Simulation summary

Calculations on the reaction O-H* + GaMe3 → O-GaMe2* + CH4 (GaMe3 = trimethylgallium) at a full inhibitor layer of butanethiol (bound by BuSH + OH* → C4H9S* + H2O; 3.3 per nm²) on amorphous HfO2 film surface with an areal OH density of 6.7/nm² (1.19 nm² periodic slab model) with HSE06-D3(BJ)//r2SCAN+rVV10 (remark: not checked against measurements; one patch of a glass that a learned potential made) yield a transition-state energy referenced to the reactants at infinite separation of 0.19 eV, an activation energy Ea referenced to the adsorbed state of 1.23 eV, a transition-state destabilization by the inhibitor (positive if raised), inhibited minus uninhibited surface at their respective best sites of 0.78 eV, a ΔEr for forming the adsorbed products from the non-interacting reactants of -1.03 eV and a reaction energy from the separated reactants to the separated products of -0.80 eV.
With rev-vdW-DF2//r2SCAN+rVV10, we obtain for the reaction RuCpEt(CO)2 → Ru(C5H5)(CO)2* + Et* (RuCpEt(CO)2 = dicarbonyl(cyclopentadienyl)(ethyl)ruthenium) at a full inhibitor layer of aniline (bound by aniline → C6H6N* + ½ H2; 4.5 per nm²) on bare TiN(100) (1.78 nm² cell) (remark: not checked against measurements; from a constrained structure, not a true saddle; the inhibitors move aside, over an unknown barrier) a transition-state energy referenced to the reactants at infinite separation of 4.25 eV, an activation energy Ea referenced to the adsorbed state of 4.66 eV and a transition-state destabilization by the inhibitor (positive if raised), inhibited minus uninhibited surface at their respective best sites of 4.30 eV.